At the hybrid DFT (HSE06) level, Sn at the As position (site 3 of 4) in InAl$_2$As$_2$Sb (P3m1) (on 1 of 12 sublattice sites) shows a calculated largest E$_g$ near the Fermi energy of 0.516 eV and a calculated E$_{LUMO}$ − E$_{HOMO}$ of 0.000 eV.

At the DFT (r2SCAN) level, a neutral Cu-on-Ag antisite defect in W$_2$Ag$_2$CuAl$_3$ (P4mm) (32-atom simulation cell) shows an average outward relaxation of the first-neighbor shell around the defect of -0.047 angstrom and a greatest distance moved by any host atom of 0.059 angstrom.

According to PBEsol+DMFT, Fe$_3$GaSi$_2$ (P6/mmm) has a maximum long-time d-shell magnetic moment in the paramagnetic phase of 0.972 μB and a maximum short-time (τ = 0) d-shell moment of 1.878 μB.

At the DFT (r2SCAN) level, SnAsTe$_3$ (P2$_1$/m) shows a heat of formation of -0.08 eV/atom.

At the GFN1-xTB (tight binding) level, Ge$_4$Si$_5$C$_3$ (P3m1) shows a density of states within about 0.4 eV of the Fermi energy of 0.132 states/eV per atom.

At the DFT (r2SCAN) level, a neutral In-on-Ir antisite defect in SrIr$_2$In$_9$ (P6/mmm) (36-atom simulation cell) shows a density of states within about 0.4 eV of the Fermi energy of 0.322 states/eV per atom.

At the DFT (PBEsol) level, a neutral Ta vacancy in Ta$_4$AlSi (P4/mcc) (24-atom host supercell, chemical potentials taken from the elemental phases) shows a formation enthalpy of 3.30 eV.

According to DFT (r2SCAN), Mg at the Bi position (12-fold site) in In$_5$Sn$_2$Bi$_5$ (C2/m) (on 1 of 15 sublattice sites) has a density of states within about 0.4 eV of the Fermi energy of 0.483 states/eV per atom.